Calculated properties

| Crystal | Method | Remark | Result |
|---|---|---|---|
| isolated W adatom on Ta(110) with 25% Mo in the top layer | transition-state theory on r2SCAN+rVV10 | not checked against measurements; the added element's arrangement is assumed | adatom hop rate per path along the easy diffusion direction at 25 °C 7e-11 s⁻¹; adatom hop rate per path along the easy diffusion direction at 100 °C 2.3e-06 s⁻¹; adatom hop rate per path along the easy diffusion direction at 250 °C 0.34 s⁻¹; adatom hop rate per path along the easy diffusion direction at 400 °C 240 s⁻¹ |
| one Y atom adsorbed on the Ta-terminated side of a clean θ-TaN(0001) slab | transition-state theory on r2SCAN+rVV10 with rev-vdW-DF2's prefactor | this method missed its lab check on barriers; the program warned about an electronic state; the slab's magnetism may be an artefact; only a scale, as the barrier is under 3 kT | adatom hop rate per path along the easy diffusion direction at 250 °C 1.1e+11 s⁻¹; adatom hop rate per path along the easy diffusion direction at 400 °C 2e+11 s⁻¹ |
| lone P ad-atom on Os(0001) | transition-state theory on RPBE with r2SCAN+rVV10's prefactor | the same calculation in r2SCAN+rVV10 missed its lab check on barriers | adatom hop rate per path along the easy diffusion direction at 25 °C 23000 s⁻¹; adatom hop rate per path along the easy diffusion direction at 100 °C 1.1e+06 s⁻¹; adatom hop rate per path along the easy diffusion direction at 250 °C 9.8e+07 s⁻¹; adatom hop rate per path along the easy diffusion direction at 400 °C 1.2e+09 s⁻¹ |
| lone Bi ad-atom on Ru(0001) | transition-state theory on r2SCAN+rVV10 | this method missed its lab check on barriers | adatom hop rate per path along the easy diffusion direction at 25 °C 9.8e+09 s⁻¹; adatom hop rate per path along the easy diffusion direction at 100 °C 2.5e+10 s⁻¹ |
| single Au adatom on the bare wurtzite ZnO(10-10) surface | transition-state theory on r2SCAN+rVV10 | this method missed its lab check on barriers | adatom hop rate per path along the easy diffusion direction at 25 °C 3.7e+07 s⁻¹; adatom hop rate per path along the easy diffusion direction at 100 °C 3.1e+08 s⁻¹; adatom hop rate per path along the easy diffusion direction at 250 °C 3.5e+09 s⁻¹; adatom hop rate per path along the easy diffusion direction at 400 °C 1.3e+10 s⁻¹ |
| isolated Ir adatom on Ti(0001) under 3% biaxial compressive strain | transition-state theory on RPBE with PBEsol's prefactor | not checked against measurements; probably depends on the cell's size; the program warned about an electronic state; the clean slab's structure differs between functionals | adatom hop rate per path along the easy diffusion direction at 25 °C 1.4e+07 s⁻¹; adatom hop rate per path along the easy diffusion direction at 100 °C 1.6e+08 s⁻¹; adatom hop rate per path along the easy diffusion direction at 250 °C 2.4e+09 s⁻¹; adatom hop rate per path along the easy diffusion direction at 400 °C 1.1e+10 s⁻¹ |
| one sodium atom adsorbed on a 1T-phase HfS2 monolayer | transition-state theory on PBEsol with r2SCAN+rVV10's prefactor | the same calculation in r2SCAN+rVV10 missed its lab check on barriers | adatom hop rate per path along the easy diffusion direction at 25 °C 1.8e+10 s⁻¹; adatom hop rate per path along the easy diffusion direction at 100 °C 5.1e+10 s⁻¹ |
| lone Y ad-atom on Mo(110) | transition-state theory on PBEsol with r2SCAN+rVV10's prefactor | the same calculation in r2SCAN+rVV10 missed its lab check on barriers | adatom hop rate per path along the easy diffusion direction at 25 °C 7.4e+08 s⁻¹; adatom hop rate per path along the easy diffusion direction at 100 °C 3.4e+09 s⁻¹; adatom hop rate per path along the easy diffusion direction at 250 °C 1.9e+10 s⁻¹; adatom hop rate per path along the easy diffusion direction at 400 °C 5.1e+10 s⁻¹ |
| single Nb_ad on bare, dimerized Si(100) (buckled, p(2×2)) | transition-state theory on HSE06//r2SCAN+rVV10 with r2SCAN+rVV10's prefactor | the same calculation in r2SCAN+rVV10 missed its lab check on barriers; assumes that the spin changes freely along the path | adatom hop rate per path along the easy diffusion direction at 25 °C 3.6e-14 s⁻¹; adatom hop rate per path along the easy diffusion direction at 100 °C 7e-09 s⁻¹; adatom hop rate per path along the easy diffusion direction at 250 °C 0.0077 s⁻¹; adatom hop rate per path along the easy diffusion direction at 400 °C 17 s⁻¹ |
| O monomer on bare TiC(100) | transition-state theory on rev-vdW-DF2 with r2SCAN+rVV10's prefactor | the same calculation in r2SCAN+rVV10 missed its lab check on barriers | adatom hop rate per path along the easy diffusion direction at 25 °C 5.7e-10 s⁻¹; adatom hop rate per path along the easy diffusion direction at 100 °C 1.6e-05 s⁻¹; adatom hop rate per path along the easy diffusion direction at 250 °C 2.0 s⁻¹; adatom hop rate per path along the easy diffusion direction at 400 °C 1400 s⁻¹ |
| isolated Co adatom on Ir(111) under 3% biaxial compressive strain | transition-state theory on PBEsol with r2SCAN+rVV10's prefactor | not checked against measurements | adatom hop rate per path along the easy diffusion direction at 25 °C 1e+09 s⁻¹; adatom hop rate per path along the easy diffusion direction at 100 °C 4.7e+09 s⁻¹; adatom hop rate per path along the easy diffusion direction at 250 °C 2.7e+10 s⁻¹; adatom hop rate per path along the easy diffusion direction at 400 °C 7.1e+10 s⁻¹ |
| isolated Mo adatom on Pt(111) covered with 0.25 ML of S | transition-state theory on r2SCAN+rVV10 | not checked against measurements; a lower route may have been missed; the adatom is metastable, as it's lower once it enters or rearranges the surface; it has partly or wholly broken a bond of the surface; the program warned about an electronic state; the added element's arrangement is assumed; the prefactor is assumed, and may be tenfold off | adatom hop rate per path along the easy diffusion direction at 25 °C 830 s⁻¹; adatom hop rate per path along the easy diffusion direction at 100 °C 100000 s⁻¹; adatom hop rate per path along the easy diffusion direction at 250 °C 2.6e+07 s⁻¹; adatom hop rate per path along the easy diffusion direction at 400 °C 6e+08 s⁻¹ |
| a single Au adatom on W(100) | transition-state theory on PBEsol with r2SCAN+rVV10's prefactor | the same calculation in r2SCAN+rVV10 missed its lab check on barriers | adatom hop rate per path along the easy diffusion direction at 25 °C 2600 s⁻¹; adatom hop rate per path along the easy diffusion direction at 100 °C 150000 s⁻¹; adatom hop rate per path along the easy diffusion direction at 250 °C 1.4e+07 s⁻¹; adatom hop rate per path along the easy diffusion direction at 400 °C 1.8e+08 s⁻¹ |
| isolated Au adatom on Rh(111) under 3% biaxial compressive strain | transition-state theory on PBEsol | not checked against measurements | adatom hop rate per path along the easy diffusion direction at 25 °C 9.8e+09 s⁻¹; adatom hop rate per path along the easy diffusion direction at 100 °C 2.5e+10 s⁻¹ |
| single W adatom on the adsorbate-free Ti-terminated TiN(111) face | transition-state theory on RPBE with rev-vdW-DF2's prefactor | the same calculation in r2SCAN+rVV10 missed its lab check on barriers; the program warned about an electronic state; the slab's magnetism may be an artefact | adatom hop rate per path along the easy diffusion direction at 25 °C 3e+08 s⁻¹; adatom hop rate per path along the easy diffusion direction at 100 °C 1.7e+09 s⁻¹; adatom hop rate per path along the easy diffusion direction at 250 °C 1.3e+10 s⁻¹; adatom hop rate per path along the easy diffusion direction at 400 °C 3.8e+10 s⁻¹ |
| lone Pt ad-atom on Ni(100) | transition-state theory on RPBE | the same calculation in r2SCAN+rVV10 missed its lab check on barriers | adatom hop rate per path along the easy diffusion direction at 25 °C 0.00078 s⁻¹; adatom hop rate per path along the easy diffusion direction at 100 °C 1.0 s⁻¹; adatom hop rate per path along the easy diffusion direction at 250 °C 3500 s⁻¹; adatom hop rate per path along the easy diffusion direction at 400 °C 320000 s⁻¹ |